Computed values

Q: What does r²SCAN give for Cs2Pb2STe2 (C2/m)?
A: The average volume per atom is 44.6 Å^3/atom.

Task: estimate the GGA-PBEsol result for InPt2Fe (No. 123) (remark: not the ground state).
Answer: elastic stiffness coefficient c12 139.0 GPa, elastic stiffness coefficient c13 168.0 GPa, elastic stiffness coefficient c33 246.8 GPa, elastic stiffness coefficient c44 61.70 GPa, largest atomic spin magnetic moment 2.981 Bohr magnetons and Poisson's ratio ν_H in the Hill approximation 0.368

Q: What does BEEF-vdW give for PdCoV6 (No. 200)?
A: The DOS within ~0.2 eV of E_F is 1.409 states/eV per atom.

Q: What does GGA-PBEsol give for ZrScMg (No. 129)?
A: The lowest zone-center optical phonon frequency (negative if imaginary) is 73.33 cm^-1, the basal-plane ρ_e-ph at 300 K is 31.39 micro-ohm cm, the c-axis resistivity due to electron-phonon scattering at 300 K is 89.36 micro-ohm cm, the total EPC strength λ is 0.458 and the electronic mean free path at T = 300 K is 6.144 nm.

Q: What does MACE-MPA-0 (machine-learned potential) give for Na2HOCl (No. 11)?
A: The K_0 is 24 GPa.

Task: estimate the HSE result for InCuPtHf (No. 216) (remark: doubtful: it includes the strain energy of another functional's geometry).
Answer: ΔE_f -0.70 eV per atom

Q: What does r²SCAN give for RuTi3CN3 (No. 99)?
A: The DOS within ~0.2 eV of E_F is 0.355 states/eV per atom.

Task: estimate the r2SCAN+D3(BJ)-ATM result for Na2SnCl6 (P-31m).
Answer: average ε_∞ 2.883 and directionally averaged long-wavelength refractive index 1.698

Q: What does r2SCAN-L give for FePb2O2F2 (No. 139)?
A: The net magnetization is 0.52 μB/atom.

Task: estimate the PET-MAD-S 1.6 (machine-learned potential) result for V2TiSi6 (No. 21).
Answer: average volume per atom 12.8 Å^3/atom

Q: What does LDA (VWN) give for VTi2Si2 (No. 127) (+1% strain along [110], no Poisson relaxation)?
A: The DOS within ~0.2 eV of E_F is 0.572 states/eV per atom.

Q: What does PET-OMat-S (machine-learned potential) give for RbAgAu2Se2 (C2/m)?
A: The K_0 is 9 GPa.